Calculated properties

When an O atom (bonded to 2 In, 1 Ga and 1 Zn; 3.82 Å from the defect) at an O vacancy (charge 0; the missing O was bonded to 3 In and 1 Ga; nearest metals In at 1.5 Å, In at 2.1 Å, In at 2.4 Å, Ga at 2.8 Å and In at 3.7 Å) in melt-quenched amorphous InGaZnO4 (quench rate 270 K/ps) is calculated with HSE06 on r2SCAN geometries (remark: such values missed their lab check; a learned potential made the glass), the ¹⁷O quadrupolar coupling constant C_Q is 3.62 MHz.